wurtzite GaN (P6₃mc), fluorine-hydrogen pair (Fᵢ–Hᵢ), total spin moment of 1 μB in the +1 charge state and 0 μB in the 0 charge state, with a metastable structure in the 0 charge state / r2SCAN (remark: the same atoms are lower as another defect; one charge would lose its carrier to a band; this method missed its lab check) / transition level above valence band (+1/0): -0.17 eV / transition level below conduction band (+1/0): 2.53 eV
diamond cubic Si (Fd3̄m), aluminum-carbon pair (Al_Si–Cᵢ), total spin moment of 0 μB in the +1 charge state and 1 μB in the 0 charge state, with a metastable structure in the +1 charge state / HSE06 (remark: the same atoms are lower as another defect; one charge would lose its carrier to a band) / transition level above valence band (+1/0): -0.08 eV / transition level below conduction band (+1/0): 1.22 eV
MgZn3Se4 (P-43m), Pt on Mg's site, an ordered alloy / HSE06 (remark: spin-orbit coupling matters here, and is left out; less sure for a partly filled d or f shell; a charge may not be stable; the host's gap may be too narrow) / transition level above valence band (-1/-2): 2.53 eV / transition level below conduction band (-1/-2): 0.11 eV
α-Al₂O₃, carbon-vacancy pair (CO–VO), μ_tot(q = +3) = 1 μB, μ_tot(q = +2) = 0 μB / r2SCAN (remark: it has rearranged away from the named sites; one charge is never the lowest (negative U); this method missed its lab check) / transition level above valence band (+3/+2): 1.42 eV / transition level below conduction band (+3/+2): 5.73 eV
Ga₇AlAs₈ (F4̄3m), magnesium on the aluminum site (MgAl), ordered phase of the alloy / DD-RSH-CAM + a hydrogenic model with r2SCAN's band mass (remark: spin-orbit coupling matters here, and is left out; this method missed its lab check) / transition level above valence band (0/-1): 0.04 eV / transition level below conduction band (0/-1): 1.67 eV
rutile TiO2 (P42/mnm), Os on Ti's site, net spin 2 μB at charge +2 and 3 μB at charge +1 / DD-r2SCAN (remark: depends on the cell's size) / transition level above valence band (+2/+1): 1.28 eV / transition level below conduction band (+2/+1): 2.19 eV
wurtzite AlN (P6₃mc), carbon-vacancy pair (CN–VAl), μ_tot(q = +2) = 0 μB, μ_tot(q = +1) = 1 μB / DD-r2SCAN (remark: it has rearranged away from the named sites; the same atoms are lower as another defect; one charge is never the lowest (negative U); an unsure charge correction) / transition level above valence band (+2/+1): 3.18 eV / transition level below conduction band (+2/+1): 3.47 eV
Al7BN8 (Cm), Au on B's site, an ordered alloy / DD-RSH-CAM (remark: spin-orbit coupling matters here, and is left out; less sure for a partly filled d or f shell) / transition level above valence band (-1/-2): 2.77 eV / transition level below conduction band (-1/-2): 3.12 eV
excess Ir atom in non-crystalline LaAlO₃, lowest-energy site per supercell, averaged over supercells / DD-PBE0 on r2SCAN geometries (remark: not checked against measurements; a learned potential made the glass) / transition level above valence band (+3/+2): 2.50 eV / transition level above valence band (+2/+1): 3.07 eV / transition level above valence band (+1/-1): 3.91 eV
a-In-Ga-Zn-O (In:Ga:Zn = 5:1:3) containing an O_i defect, site whose relaxed q = 0 state is a peroxy group, bonds in Å: first O to Zn 1.97 and In 2.35, second O to In 2.11 and 2.16 / r2SCAN (remark: a learned potential made the glass; not checked against measurements, and a related check on crystals missed; one site in one model) / transition level above valence band (0/-2): 0.37 eV
Zn₄SeS₃ (P4̄3m), rhodium on the zinc site (RhZn), ordered phase of the alloy / DD-RSH-CAM (remark: less sure for a partly filled d or f shell; a charge may not be stable) / transition level above valence band (+2/+1): 0.10 eV / transition level below conduction band (+2/+1): 3.61 eV
4H-SiC, germanium-vacancy pair (GeSi–VC), on a hexagonal Si lattice site and a quasi-cubic C lattice site, total spin moment 0 μB in the +2 charge state and 1 μB in the +1 charge state / HISS (remark: this method missed its lab check) / transition level above valence band (+2/+1): 2.01 eV / transition level below conduction band (+2/+1): 1.67 eV
ferroelectric LiTaO₃ (R3c), strontium on the tantalum site (SrTa) / r2SCAN with HSE06 band edges + a polaron self-interaction correction (remark: the host's gap is unsure; the carriers probably lie mostly on the host's atoms) / transition level above valence band (-2/-3): 1.75 eV / transition level below conduction band (-2/-3): 3.69 eV
zircon (ZrSiO₄), beryllium on the silicon site (BeSi) / DD-RSH-CAM / transition level above valence band (+2/+1): 1.29 eV / transition level below conduction band (+2/+1): 6.70 eV / transition level above valence band (+1/0): 1.98 eV / transition level below conduction band (+1/0): 6.02 eV / transition level above valence band (0/-1): 2.58 eV / transition level below conduction band (0/-1): 5.42 eV
orthorhombic Sb₂Se₃ (Pnma), iodine on the selenium site (ISe), Wyckoff 4c, CN = 3 (Sb), d_avg = 2.76 Å / r2SCAN+rVV10 with HSE06 band edges (remark: a lower state may be missing; this method missed its lab check) / transition level above valence band (+1/-1): 1.16 eV / transition level below conduction band (+1/-1): 0.25 eV
hexagonal CdSe, fluorine interstitial (Fᵢ) / DD-RSH-CAM (remark: a lower state may be missing; spin-orbit coupling matters here, and is left out; this method missed its lab check) / transition level above valence band (+1/-1): 0.61 eV